Computed values

lithium chromate (Li2CrO4) (space group Cmcm), neutral point defect Li_i, 28-atom cell by DFT-PBEsol → total spin magnetic moment of the cell 0.999 Bohr magnetons, maximum local spin moment 0.300 Bohr magnetons
Cd2SSe (space group P-4m2), neutral Se-on-Cd antisite, 32-atom cell, from the pure elements by DFT (LDA) (remark: doubtful: it includes the strain energy of another functional's geometry) → formation energy E_f 2.62 eV